Computed values

RPBE//rev-vdW-DF2 predicts that a layer of OH adsorbed on the silicon-terminated (021) face of ZrSi2 (indexed with c < a < b) (0.92 nm² of surface per periodic cell) (remark: not checked against measurements; the surface itself rearranges) has a mean formation energy per adsorbate (8.7 per nm², against H2O(g) and H2(g)) of -0.77 eV.
r²SCAN+rVV10//rev-vdW-DF2 predicts that tetragonal MoSi2(112) slab with Si termination and a NH2 adsorbate layer (1.24 nm² of surface per periodic cell) (remark: not checked against measurements) has a mean formation energy per adsorbate (0.8 per nm², against NH3(g) and H2(g)) of -1.10 eV.
RPBE//rev-vdW-DF2 gives C/IrSi(011), Si-terminated, axes b < a < c (1.57 nm² of surface per periodic cell) (remark: not checked against measurements; the surface itself rearranges; at best metastable in rev-vdW-DF2) a mean formation energy per adsorbate (10.2 per nm², against CH4(g) and H2(g)) of 3.22 eV, a mean formation energy per adsorbate (10.8 per nm², against CH4(g) and H2(g)) of 3.23 eV and a mean formation energy per adsorbate (11.4 per nm², against CH4(g) and H2(g)) of 3.29 eV.
rev-vdW-DF2 predicts that CH3C-covered Si-terminated TaSi2(10-12) (1.53 nm² of surface per periodic cell) (remark: not checked against measurements) has a mean formation energy per adsorbate (0.7 per nm², against CH4(g) and H2(g)) of 1.31 eV, a mean formation energy per adsorbate (2.6 per nm², against CH4(g) and H2(g)) of 1.34 eV, a mean formation energy per adsorbate (3.9 per nm², against CH4(g) and H2(g)) of 1.46 eV, a mean formation energy per adsorbate (4.6 per nm², against CH4(g) and H2(g)) of 1.59 eV, a mean formation energy per adsorbate (6.5 per nm², against CH4(g) and H2(g)) of 1.82 eV and a mean formation energy per adsorbate (9.2 per nm², against CH4(g) and H2(g)) of 2.12 eV.
r²SCAN+rVV10//rev-vdW-DF2 gives atomic tantalum adsorbed as a layer on Al-terminated Al3Ta(110) (1.4 nm² of surface per periodic cell) (remark: not checked against measurements; lies above a mixture of thinner and denser layers in rev-vdW-DF2) a mean formation energy per adsorbate (2.9 per nm², against Ta(s)) of 1.32 eV, a mean formation energy per adsorbate (4.3 per nm², against Ta(s)) of 1.45 eV, a mean formation energy per adsorbate (7.2 per nm², against Ta(s)) of 1.14 eV, a mean formation energy per adsorbate (8.6 per nm², against Ta(s)) of 0.98 eV, a mean formation energy per adsorbate (11.5 per nm², against Ta(s)) of 0.97 eV and a mean formation energy per adsorbate (12.9 per nm², against Ta(s)) of 0.89 eV.
RPBE//rev-vdW-DF2 gives an adlayer of Me-amd on Si-terminated CoSi2(111) (1.12 nm² cell, Me-amd: N,N'-dimethylacetamidinate) (remark: not checked against measurements; the surface itself rearranges; a forced packing, past saturation; the thin slab's top layer has slid) a mean formation energy per adsorbate (4.5 per nm², against CH4(g), NH3(g) and H2(g)) of 6.90 eV and a mean formation energy per adsorbate (5.4 per nm², against CH4(g), NH3(g) and H2(g)) of 7.53 eV.
RPBE//rev-vdW-DF2 predicts that an adlayer of Cp on Al-terminated θ-CuAl2(001) (1.83 nm² of surface per periodic cell) (remark: not checked against measurements) has a mean formation energy per adsorbate (0.5 per nm², against CH4(g) and H2(g)) of 6.25 eV, a mean formation energy per adsorbate (1.1 per nm², against CH4(g) and H2(g)) of 6.44 eV, a mean formation energy per adsorbate (1.6 per nm², against CH4(g) and H2(g)) of 6.45 eV, a mean formation energy per adsorbate (2.2 per nm², against CH4(g) and H2(g)) of 6.42 eV, a mean formation energy per adsorbate (2.7 per nm², against CH4(g) and H2(g)) of 6.48 eV and a mean formation energy per adsorbate (3.8 per nm², against CH4(g) and H2(g)) of 6.94 eV.
RPBE//rev-vdW-DF2 predicts that an adlayer of hfac on Cu(111) (1.41 nm² cell, hfac: hexafluoroacetylacetonate) (remark: not checked against measurements; a forced packing, past saturation) has a mean formation energy per adsorbate (4.3 per nm², against H2O(g), CH4(g), HF(g) and H2(g)) of 13.64 eV.